{"compound": "AlCl₂I* → AlCl₂* + I* step on Al-terminated D0₂₃-ZrAl₃(110)", "method": "rev-vdW-DF2", "remark": "the saddle is mainly another motion than the bond's breaking", "Al–I distance in the transition state, breaking bond [Å]": 2.76, "abs(ν_imag) at the TS, rigid slab [cm^-1]": 12, "q_Bader(ads) at the TS [e]": -1.19, "zero-point energy contribution to the forward activation barrier [eV]": 0.00}